First-principles data

Crystal & Space group & Theory & Result \\
\hline
Na2GdF6 & P321 & DFT (r2SCAN) & total magnetic moment per atom 0.0 Bohr magnetons per atom \\
BaPd2F8 & C2/m & hybrid DFT (HSE06) & magnitude of the largest Pd magnetic moment within atomic spheres 0.61 μ_B \\
Sr8Ru3N8 & C2/m & hybrid DFT (HSE06) & calculated smallest valence-to-conduction band separation at the same k-point 0.13 eV \\
TlCuThSe3 & Cmcm & r2SCAN+rVV10 & electron band mass 1.20 m0 \\
manganese(III) orthophosphate & C2/c & hybrid DFT (HSE06) & magnitude of the largest Mn magnetic moment within atomic spheres 3.31 μ_B \\
YNi5P3 & Cmcm & DFT (r2SCAN) & ε_2 at 0.5 eV excluding the intraband (Drude) term 55; ε_2 at 0.75 eV excluding the intraband (Drude) term 41; ε_2 at 1 eV excluding the intraband (Drude) term 31; ε_2 at 1.25 eV excluding the intraband (Drude) term 27; ε_2 at 1.5 eV excluding the intraband (Drude) term 21; ε_2 at 2 eV excluding the intraband (Drude) term 19 \\
YbHgF4 & P4/mmm & DFT (r2SCAN) & Yb 5d PDOS per atom integrated over occupied states 0.9; Yb 5d-band center vs. E_F (occupied states) -6.26 eV; Yb 4f PDOS per atom integrated over occupied states 13.3; Yb 4f-band center vs. E_F (occupied states) -1.59 eV; Hg 5d PDOS per atom integrated over occupied states 10; Hg 5d-band center vs. E_F (occupied states) -6.46 eV \\
Tl3VSe4 & I-43m & r2SCAN+rVV10 shifted to the HSE06 gap & direct-transition absorption coefficient α(589 nm) 0.00 per μm; ideal solar conversion efficiency of a 0.5 micron thick PV cell without phonon-assisted absorption 16.3 % \\
Sr10Fe5WMo4O30 & P-1 & r2SCAN+U & energy above the ground-state hull 1 meV/atom; volumetric mass density 5.91 g/cm³ \\
C2H8AuBrN4S2 & C2/c & r2SCAN+rVV10 & ⟨V_Bader⟩(Au) 26.5 Å^3; ⟨V_Bader⟩(C) 6.3 Å^3; ⟨V_Bader⟩(N) 15.9 Å^3; ⟨V_Bader⟩(H) 3.3 Å^3; ⟨V_Bader⟩(S) 26.0 Å^3; ⟨V_Bader⟩(Br) 41.4 Å^3 \\
MgTa2Pd9 & I4/mmm & DFT (r2SCAN) & bulk elastic modulus 185 GPa \\
YAu3Zn9 & C2/m & DFT (r2SCAN) & d_NN(Zn–Zn) 2.54 Å; nearest-neighbour bond length d(Au–Zn) 2.62 Å; nearest-neighbour bond length d(Y–Zn) 3.16 Å \\
Ti3Ta2Nb2 & C2/m & DFT (r2SCAN) & electronic density of states at the Fermi level N(E_F) 1.54 per eV per atom \\
TiP2S8 & P-4n2 & r2SCAN+rVV10 & Ti 3d PDOS per atom integrated over occupied states 2.7; band center ε_3d − E_VBM of occupied Ti states -2.25 eV; P 3p PDOS per atom integrated over occupied states 2.8; S 3p PDOS per atom integrated over occupied states 4.4; band center ε_3p − E_VBM of occupied S states -2.91 eV \\
Ti2NbSn & Cmcm & DFT (r2SCAN) & cell volume per atom 18 Å³/atom \\
SrCaSiS4 & Ama2 & DFT (r2SCAN) & average Sr Bader charge 1.56 e; average Ca Bader charge 1.55 e; average Si Bader charge 2.69 e; average S Bader charge -1.45 e \\